crystal	system	theory	remark	surface formation energy (mean of both faces) [J m⁻²]	energy above the bulk monoclinic (P21/c) polymorph [meV per cation]	unsigned vacuum potential jump ΔV_vac between opposite faces [eV]
vacuum-separated HfO2 (-101) slab containing 12 cation layers and constructed from the monoclinic structure (space group P21/c)	bare	r2SCAN+rVV10	not checked against measurements	1.85	333.8	0.00
vacuum-separated ZrO2 (-111) slab containing 5 cation layers and constructed from the monoclinic structure (space group P21/c)	2×1 cell, bare	r2SCAN+rVV10	not checked against measurements	1.36	377.6	0.00